1. FeCo3B2 (Fmm2), (110) surface, 3.6 Å film: r2SCAN meta-GGA density of states within about 0.2 eV of the Fermi level 0.412 states/eV per atom, spin polarisation near the Fermi level -6.33 %, largest spin moment on one atom 2.892 μB
2. cubic yttrium hexaboride (111) surface (Pm-3m, #221), slab thickness = 9.5 Å: DFT (PBE) density of states within about 0.2 eV of the Fermi level 0.079 states/eV per atom
3. rhombohedral calcium subnitride (R-3m, #166): DFT-LDA density of states within about 0.2 eV of the Fermi level 0.306 states/eV per atom, mean Fermi velocity 4.554 10⁵ m/s
4. hexagonal MnBe2 (10-10) surface (P63/mmc, #194), slab thickness = 3.6 Å: DFT (PBEsol) (remark: doubtful) density of states within about 0.2 eV of the Fermi level 1.044 states/eV per atom
5. Al2Cu2Pt, (001)-oriented film, approximately 13 Å in thickness, {110}-oriented in the parent tetragonal frame, silver in place of the outermost copper: PBE+rVV10L density of states within about 0.2 eV of the Fermi level 0.319 states/eV per atom
6. hexagonal NbZrN2 (P-6m2, #187): AM05 density of states within about 0.2 eV of the Fermi level 0.375 states/eV per atom, mean Fermi velocity 4.392 10⁵ m/s
7. cubic palladium diantimonide (001) surface (Pa-3, #205), slab thickness = 9.7 Å: DFT (PBEsol) (remark: doubtful: the cells may differ in a second way, such as a distortion that only some of them made, so their differences needn't come from the stated change) density of states within about 0.2 eV of the Fermi level 0.434 states/eV per atom
8. tetragonal TiWO4 (I-4m2, #119): DFT (PBE) density of states within about 0.2 eV of the Fermi level 0.333 states/eV per atom